First-principles data

hybrid DFT (HSE06) run on CsCaMnCl6 (100) (C2), 6.9 Å thick film finished: γ_surf = 0.1 J m-2
DFT (r2SCAN) run on La2H5 (I41/amd), (110) surface, 3.9 Å film (remark: doubtful: it includes the strain energy of another functional's geometry) finished: γ_surf = 0.8 J m-2